Calculated properties

Within r2SCAN+rVV10, amorphous Si53Y30Al17 oxide (remark: a learned potential made the glass; this method failed its lab check; its conductivities tend to be low) is found to have an Allen–Feldman (AF) thermal conductivity at T = 300 K of 0.793 W/m·K and a thermal diffusivity at 300 K of 0.388 mm²/s.
amorphous Zr54Hf46 oxide was studied in r2SCAN+rVV10 (remark: a learned potential made the glass; this method failed its lab check; its conductivities tend to be low), where its Allen–Feldman (AF) thermal conductivity at T = 300 K equals 0.879 W/m·K and its thermal diffusivity at 300 K equals 0.354 mm²/s.
Within r2SCAN+rVV10, Si₀.₅₁Sr₀.₃Zr₀.₁₉O₁.₂₅₈N₀.₂₉₅ glass (remark: a learned potential made the glass; this method failed its lab check; its conductivities tend to be low) is found to have an Allen–Feldman (AF) thermal conductivity at T = 300 K of 0.653 W/m·K and a thermal diffusivity at 300 K of 0.330 mm²/s.
Ge₂₈Se₃₉S₃₃ glass was studied in r2SCAN+rVV10 (remark: a learned potential made the glass; this method failed its lab check; its conductivities tend to be low), where its Allen–Feldman (AF) thermal conductivity at T = 300 K equals 0.142 W/m·K and its thermal diffusivity at 300 K equals 0.112 mm²/s.
Hf₀.₆₂La₀.₃₈O₀.₇₇₇N₀.₆₈₉ glass was studied in r2SCAN+rVV10 (remark: a learned potential made the glass; this method failed its lab check; its conductivities tend to be low), where its Allen–Feldman (AF) thermal conductivity at T = 300 K equals 0.729 W/m·K and its thermal diffusivity at 300 K equals 0.337 mm²/s.
Within r2SCAN+rVV10, Ge₁₆Sb₂₀Se₆₄ glass (remark: a learned potential made the glass; this method failed its lab check; its conductivities tend to be low) is found to have an Allen–Feldman (AF) thermal conductivity at T = 300 K of 0.148 W/m·K and a thermal diffusivity at 300 K of 0.115 mm²/s.
Within r2SCAN+rVV10, 79SnO₂·13SiO₂·8ZnO glass (remark: a learned potential made the glass; this method failed its lab check; its conductivities tend to be low) is found to have an Allen–Feldman (AF) thermal conductivity at T = 300 K of 0.708 W/m·K and a thermal diffusivity at 300 K of 0.299 mm²/s.
Within r2SCAN+rVV10, 26.7Al₂O₃·47.3SnO₂·15.3In₂O₃·10.7Ga₂O₃ glass (remark: a learned potential made the glass; this method failed its lab check; its conductivities tend to be low) is found to have an Allen–Feldman (AF) thermal conductivity at T = 300 K of 0.803 W/m·K and a thermal diffusivity at 300 K of 0.330 mm²/s.
amorphous Zr74Si26 oxide was studied in r2SCAN+rVV10 (remark: a learned potential made the glass; this method failed its lab check; its conductivities tend to be low), where its Allen–Feldman (AF) thermal conductivity at T = 300 K equals 0.888 W/m·K and its thermal diffusivity at 300 K equals 0.386 mm²/s.
Within r2SCAN+rVV10, Si₆₄C₂₆O₁₀ glass (2.358 g/cc) (remark: a learned potential made the glass; this method failed its lab check; its conductivities tend to be low) is found to have an Allen–Feldman (AF) thermal conductivity at T = 300 K of 0.754 W/m·K and a thermal diffusivity at 300 K of 0.424 mm²/s.
Within r2SCAN+rVV10, Si–Al–O–N glass (24.5 at.% Si, 15.7 at.% Al, 34.7 at.% O and 25.1 at.% N) (remark: a learned potential made the glass; this method failed its lab check; its conductivities tend to be low) is found to have an Allen–Feldman (AF) thermal conductivity at T = 300 K of 1.22 W/m·K and a thermal diffusivity at 300 K of 0.578 mm²/s.
Within r2SCAN+rVV10, amorphous Si63Al32Ca5 oxide (remark: a learned potential made the glass; this method failed its lab check; its conductivities tend to be low) is found to have an Allen–Feldman (AF) thermal conductivity at T = 300 K of 0.902 W/m·K and a thermal diffusivity at 300 K of 0.505 mm²/s.
Within r2SCAN+rVV10, amorphous La56Al44 oxide (remark: a learned potential made the glass; this method failed its lab check; its conductivities tend to be low) is found to have an Allen–Feldman (AF) thermal conductivity at T = 300 K of 0.754 W/m·K and a thermal diffusivity at 300 K of 0.352 mm²/s.
Sn₁₀As₅₀Sb₁₀Te₃₀ glass was studied in r2SCAN+rVV10 (remark: a learned potential made the glass; this method failed its lab check; its conductivities tend to be low), where its Allen–Feldman (AF) thermal conductivity at T = 300 K equals 0.155 W/m·K and its thermal diffusivity at 300 K equals 0.116 mm²/s.
Within r2SCAN+rVV10, Ge₁₅Te₄₆Se₃₉ glass (remark: a learned potential made the glass; this method failed its lab check; its conductivities tend to be low) is found to have an Allen–Feldman (AF) thermal conductivity at T = 300 K of 0.126 W/m·K and a thermal diffusivity at 300 K of 0.106 mm²/s.
Within r2SCAN+rVV10, Ge₁₅Sb₃₄Se₅₁ glass (remark: a learned potential made the glass; this method failed its lab check; its conductivities tend to be low) is found to have an Allen–Feldman (AF) thermal conductivity at T = 300 K of 0.156 W/m·K and a thermal diffusivity at 300 K of 0.118 mm²/s.
Si₄₄C₂₄N₃₂ glass (2.489 g/cc) was studied in r2SCAN+rVV10 (remark: a learned potential made the glass; this method failed its lab check; its conductivities tend to be low), where its Allen–Feldman (AF) thermal conductivity at T = 300 K equals 1.14 W/m·K and its thermal diffusivity at 300 K equals 0.609 mm²/s.
amorphous Ti47La20Al18Nb15 oxide was studied in r2SCAN+rVV10 (remark: a learned potential made the glass; this method failed its lab check; its conductivities tend to be low), where its Allen–Feldman (AF) thermal conductivity at T = 300 K equals 0.903 W/m·K and its thermal diffusivity at 300 K equals 0.379 mm²/s.
Si₅₇C₃₇H₆ glass (2.329 g/cc) was studied in r2SCAN+rVV10 (remark: a learned potential made the glass; this method failed its lab check; its conductivities tend to be low), where its Allen–Feldman (AF) thermal conductivity at T = 300 K equals 0.842 W/m·K and its thermal diffusivity at 300 K equals 0.467 mm²/s.
Within r2SCAN+rVV10, 48.8Al₂O₃·27.2MgO·11.2P₂O₅·12.8SiO₂ glass (remark: a learned potential made the glass; this method failed its lab check; its conductivities tend to be low) is found to have an Allen–Feldman (AF) thermal conductivity at T = 300 K of 1.22 W/m·K and a thermal diffusivity at 300 K of 0.523 mm²/s.
Within r2SCAN+rVV10, Ge₃₇Te₆₃ glass (remark: a learned potential made the glass; this method failed its lab check; its conductivities tend to be low) is found to have an Allen–Feldman (AF) thermal conductivity at T = 300 K of 0.141 W/m·K and a thermal diffusivity at 300 K of 0.115 mm²/s.
Within r2SCAN+rVV10, B₆₈N₅H₂₇ glass (1.881 g/cc) (remark: a learned potential made the glass; the alloy has partly unmixed; this method failed its lab check; its conductivities tend to be low) is found to have an Allen–Feldman (AF) thermal conductivity at T = 300 K of 0.933 W/m·K and a thermal diffusivity at 300 K of 0.406 mm²/s.
Within r2SCAN+rVV10, amorphous In58Ga24Mg18 oxide (remark: a learned potential made the glass; this method failed its lab check; its conductivities tend to be low) is found to have an Allen–Feldman (AF) thermal conductivity at T = 300 K of 0.802 W/m·K and a thermal diffusivity at 300 K of 0.314 mm²/s.
Within r2SCAN+rVV10, 90.5Al₂O₃·9.5ZrO₂ glass (remark: a learned potential made the glass; this method failed its lab check; its conductivities tend to be low) is found to have an Allen–Feldman (AF) thermal conductivity at T = 300 K of 1.51 W/m·K and a thermal diffusivity at 300 K of 0.609 mm²/s.
Within r2SCAN+rVV10, amorphous Zr73Hf19Si8 oxide (remark: a learned potential made the glass; this method failed its lab check; its conductivities tend to be low) is found to have an Allen–Feldman (AF) thermal conductivity at T = 300 K of 0.953 W/m·K and a thermal diffusivity at 300 K of 0.383 mm²/s.
Within r2SCAN+rVV10, amorphous Ta62La38 oxide (remark: a learned potential made the glass; this method failed its lab check; its conductivities tend to be low) is found to have an Allen–Feldman (AF) thermal conductivity at T = 300 K of 0.685 W/m·K and a thermal diffusivity at 300 K of 0.308 mm²/s.
40.8Al₂O₃·31SrO·28.2HfO₂ glass was studied in r2SCAN+rVV10 (remark: a learned potential made the glass; this method failed its lab check; its conductivities tend to be low), where its Allen–Feldman (AF) thermal conductivity at T = 300 K equals 0.808 W/m·K and its thermal diffusivity at 300 K equals 0.361 mm²/s.
Si₂₅As₅Se₇₀ glass was studied in r2SCAN+rVV10 (remark: a learned potential made the glass; this method failed its lab check; its conductivities tend to be low), where its Allen–Feldman (AF) thermal conductivity at T = 300 K equals 0.142 W/m·K and its thermal diffusivity at 300 K equals 0.120 mm²/s.